V2MoB4 [Immm] | r2SCAN meta-GGA | lattice parameter a 3.009 angstrom | b 3.088 angstrom | unit-cell edge length c 13.32 angstrom | crystallographic density D_x 6.470 g/cm3 | average nearest-neighbor distance 1.986 angstrom | closest atom–atom distance 1.786 angstrom
Cu₄In₄Se₅S₃ [Imm2] | r2SCAN meta-GGA | atomic volume 23.3 Å³/atom
Sc2S2BrI, neutral Sc vacancy (next to 2 I and 4 S) in a sheet, 36-atom cell | HSE06 hybrid DFT | theoretical largest energy gap near the Fermi level 1.865 eV | theoretical ε(lowest unoccupied) − ε(highest occupied) 0.000 eV | total spin moment per cell 1 Bohr magnetons | maximum local spin moment 0.214 Bohr magnetons
PuCl₃ (plutonium trichloride) [P6₃/m], neutral interstitial helium, 24-atom cell | r2SCAN+SOC (remark: doubtful: the result may have an error that comes from the set-up or the analysis) | total spin moment per cell 29.03 Bohr magnetons
Y4SiPTe2 [P2/m] | DFT (PBEsol) | formation energy per atom -1.41 eV per atom
Fe₂Pd₈Sb (iron palladium antimonide) [C2/m], (100) facet, 6.7 Å film | DFT (PBEsol) | magnetic moment 0.78 μ_B/atom
In-Ga-Pb compound In₉GaPb₂ [Pmmm] | DFT (PBEsol) | crystallographic density D_x 8.122 g/cm3 | average nearest-neighbor distance 3.178 angstrom | lattice parameter a 4.799 angstrom | b 5.063 angstrom | unit-cell edge length c 12.77 angstrom | average bond length from Pb to its 12 closest atoms 3.374 angstrom
Mg-Sc-Pd-Sn compound MgSc₂Pd₄Sn [R3̄m] | PET-MAD-S 1.6 (machine-learned potential) | formation energy per atom -0.87 eV per atom
Cr-Rh compound Cr₃Rh₄ [I4/mmm], (100) facet, 6.6 Å film | r2SCAN meta-GGA (remark: doubtful: the cells may be in different spin or electronic states, so their differences needn't come from the stated change) | surface energy 2.05 J/m²
Mg₂InSbN₄ [Pmn2₁], silver incorporated on the magnesium sublattice, 1 in 16 | MS-PBEl | theoretical largest energy gap near the Fermi level 0.422 eV | theoretical ε(lowest unoccupied) − ε(highest occupied) 0.237 eV
CaNi₃Si₂ (calcium nickel silicide) [P6/mmm], zirconium incorporated on the calcium sublattice, 1 in 6 | r2SCAN+rVV10 | electronic density of states near the Fermi level (within about 0.4 eV) 0.549 states/eV per atom
FeSi₂ (iron disilicide) [P4/mmm], platinum incorporated on the silicon sublattice, 6.25% Pt | r2SCAN meta-GGA | electronic density of states near the Fermi level (within about 0.4 eV) 0.297 states/eV per atom